Computed values

Calculations on Mg₅LaAg₄ in P4/mmm, no. 123 with OFR2 yield a density of states N(E) averaged over approximately EF ± 0.2 eV of 0.496 states/eV per atom.

With HSE06 hybrid DFT, we obtain for the (1 0 0) face of PtNi₂ in C2/m, no. 12 (15.4 Å thick) (remark: doubtful: the cells may be in different spin or electronic states, so their differences needn't come from the stated change) a density of states N(E) averaged over approximately EF ± 0.2 eV of 0.231 states/eV per atom, a spin polarisation near the Fermi level of -10.21 % and a largest local spin magnetic moment μ_spin of 1.312 μB.

Calculations on the (1 1 0) face of MgZr₂Pt in P4mm, no. 99 (4.7 Å thick) with HSE06 hybrid DFT yield a density of states N(E) averaged over approximately EF ± 0.2 eV of 0.773 states/eV per atom.

With HSE06 hybrid DFT, we obtain for the (1 0 1) face of Ti₅Ru₄Pd in P4/mmm, no. 123 (9.0 Å thick) a density of states N(E) averaged over approximately EF ± 0.2 eV of 0.388 states/eV per atom.

With DFT (PBEsol), we obtain for the (110) surface of Heusler ScPd2Al in Fm-3m (8.9 Å film) (remark: doubtful) a density of states N(E) averaged over approximately EF ± 0.2 eV of 0.578 states/eV per atom.

With r2SCAN meta-GGA, we obtain for the (101̄0) face of Pd₃AgCu₂ in P3̄m1, no. 164 (4.7 Å thick) a density of states N(E) averaged over approximately EF ± 0.2 eV of 0.686 states/eV per atom.

With DFT (PBEsol), we obtain for the (11-20) surface of Ir2RhCo3 in P3m1 (5.3 Å film) a density of states N(E) averaged over approximately EF ± 0.2 eV of 1.377 states/eV per atom, a spin polarisation near the Fermi level of -22.41 % and a largest local spin magnetic moment μ_spin of 1.930 μB.

With TM, we obtain for a (001)-oriented slab of Ni₄ZnO₅ (≈7-Å-thick layer, film plane {110} in the underlying cubic frame) (remark: not the ground state) a density of states N(E) averaged over approximately EF ± 0.2 eV of 0.461 states/eV per atom, a spin polarisation near the Fermi level of -18.06 % and a largest local spin magnetic moment μ_spin of 1.416 μB.

Calculations on the (1 0 0) face of Sc₅SbSe₄ in Immm, no. 71 (11.0 Å thick) with BEEF-vdW yield a density of states N(E) averaged over approximately EF ± 0.2 eV of 0.665 states/eV per atom.

Calculations on CaYRhGa in Amm2, no. 38 with HSE12s yield a density of states N(E) averaged over approximately EF ± 0.2 eV of 0.573 states/eV per atom and an avg. Fermi velocity vF of 4.511 10⁵ m/s.

Calculations on the (101̄0) face of PtAg₅ in P6̄2m, no. 189 (12.8 Å thick) with BEEF-vdW yield a density of states N(E) averaged over approximately EF ± 0.2 eV of 0.290 states/eV per atom.

Calculations on the (1 0 1) face of ZrCd in P4/nmm, no. 129 (8.7 Å thick) with HISS yield a density of states N(E) averaged over approximately EF ± 0.2 eV of 0.681 states/eV per atom.

Calculations on the (110) surface of Mn3Ni2 in P4/mmm (7.8 Å film) with DFT (PBEsol) (remark: doubtful) yield a density of states N(E) averaged over approximately EF ± 0.2 eV of 0.822 states/eV per atom, a spin polarisation near the Fermi level of -13.61 % and a largest local spin magnetic moment μ_spin of 3.732 μB.

Calculations on the (101̄0) face of NbW₂ in P3̄m1, no. 164 (15.6 Å thick) with r2SCAN meta-GGA yield a density of states N(E) averaged over approximately EF ± 0.2 eV of 0.648 states/eV per atom.

With DFT-LDA, we obtain for the (0 1 0) face of InSbTe₄ in C2/m, no. 12 (8.6 Å thick) a density of states N(E) averaged over approximately EF ± 0.2 eV of 0.573 states/eV per atom.

Calculations on the (112̄0) face of Ta₂Mo in P3̄m1, no. 164 (9.1 Å thick) with HSE06 hybrid DFT yield a density of states N(E) averaged over approximately EF ± 0.2 eV of 0.754 states/eV per atom.